Computed values

- reaction CoCp(CO)2* → Co(cyclo[CCHCHCHCH])(CO)2* + H* on Si-terminated CoSi2(111) precovered with 8.1 Cl per nm², 1.49 nm² surface supercell: harmonic transition-state theory on r2SCAN+rVV10//rev-vdW-DF2 (remark: the same calculation in rev-vdW-DF2 missed its lab check on clean surfaces' barriers; the surface itself rearranges; the layer rearranges into a higher form than its reference, and a lower one may exist; may be too fast, as any rise to the separated fragments isn't counted) log10 of the forward rate constant in s⁻¹ (200 °C) -13.6, log10 of the forward rate constant in s⁻¹ (300 °C) -9.2, log10 of the forward rate constant in s⁻¹ (400 °C) -6.2, log10 of the reaction probability per collision from the gas (300 °C, if the layer doesn't block it) -21.6